Simulation summary

Within r2SCAN+rVV10, Ga4AgP3Se2 (I-4m2, No. 119) is found to have a net magnetic moment μ of 0.00 μB per atom.

spinel CdCr2O4 (Fd-3m) was studied in r2SCAN+U, where its density equals 5.81 g/cc and its formation energy ΔE_cp relative to the most competing phases equals -42 meV atom⁻¹. In the lab, it shows a density of 5790 kg/m³.

Within r2SCAN+U+rVV10, PbTiO2 (P2/m) is found to have a formation energy of -2.42 eV atom⁻¹.

TiAlScSrO6 (P21, No. 4) (temperature: 300) was studied in DFT-HSE06, where its lattice thermal conductivity along the c axis at 300 K (BTE, HSE06) equals 3.23 W m-1 K-1.

Within DFT-r2SCAN, a (010) slab of OsLaO4 (Cmc21, No. 36) is found to have an ionization potential of 5.05 eV.

Within r2SCAN+U, KFe5Ti5F36 (P2/m) is found to have a formation energy of -3.13 eV atom⁻¹.

A (211) slab of GaCoRh2 (Fm-3m, No. 225) was studied in DFT-r2SCAN, where its WF equals 4.59 eV.

Co3NiS4 (R-3m, No. 166) was studied in r2SCAN+rVV10, where its density equals 4.69 g/cc, its cohesive energy equals 4.42 eV atom⁻¹ and its DOS at E_F equals 0.56 per eV per atom.